formula; case; theory; remark; out-of-plane polar cation-anion offset in cation plane 2 [Å]; out-of-plane polar cation-anion offset in cation plane 3 [Å]; out-of-plane polar cation-anion offset in cation plane 4 [Å]; out-of-plane polar cation-anion offset in cation plane 5 [Å]; out-of-plane polar cation-anion offset in cation plane 6 [Å]; out-of-plane polar cation-anion offset in cation plane 7 [Å]
shorted FeCAP made of (001)-oriented Pca21 Hf₀.₅Zr₀.₅O₂ and (111)-oriented, titanium-terminated TiN electrodes; 8 cation planes thick, ordered alloy, rock-salt TiN strained to fit the film, abrupt single-domain model, polarization counted from cubic fluorite, with V in place of all the outermost cations and 1/2 O added for each outermost cation at its top interface, polarized toward the top interface, planes counted from the interface that the polarization points away from; r2SCAN+rVV10; not checked against measurements; 0.31; 0.32; 0.33; 0.33; 0.33; 0.33
short-circuited CoSi₂(001)/Hf₀.₅Zr₀.₅O₂(001)/CoSi₂(001) capacitor with a ferroelectric Pca2_1 film and Si-terminated electrodes; 8 cation planes thick, ordered alloy, fluorite-type CoSi2 strained to fit the film, abrupt single-domain model, polarization counted from cubic fluorite, with 1/2 O removed for each outermost cation at its top interface, polarized toward the top interface, planes counted from the interface that the polarization points away from; r2SCAN+rVV10; "not checked against measurements; the electrode is strained by up to 5.1%"; 0.28; 0.28; 0.28; 0.28; 0.29; 0.28
shorted FeCAP made of (001)-oriented Pca21 HfO₂ and (111)-oriented, titanium-terminated TiN electrodes; 8 cation planes thick, rock-salt TiN strained to fit the film, abrupt single-domain model, polarization counted from cubic fluorite, with 1 O added for each outermost cation at its top interface, polarized toward the top interface, planes counted from the interface that the polarization points away from; r2SCAN+rVV10; not checked against measurements; 0.26; 0.27; 0.28; 0.28; 0.28; 0.28
a shorted capacitor of polar (Pca21) Hf0.5Zr0.5O2 (001) between Mo(110) electrodes; 8 cation planes thick, ordered alloy, bcc Mo strained to fit the film, abrupt single-domain model, polarization counted from cubic fluorite, with Sr in place of all the outermost cations and 1 O removed for each outermost cation at its top interface, polarized toward the top interface, planes counted from the interface that the polarization points away from; r2SCAN+rVV10; "not checked against measurements; the film became distorted at an interface"; 0.32; 0.33; 0.34; 0.35; 0.37; 0.19